Computed values

Task: estimate the VASP (PBEsol, Makov-Payne) result for threefold F in HfO2, 2.1 nm on 1.45 nm of SiO2 with a dipole of +0.25 V.
Answer: BE 0.000 eV, log10 of the threshold voltage shift in mV -0.657, log10 of the gate leakage current density in A/cm² -4.03 and log10 of the random telegraph noise in µV 1.92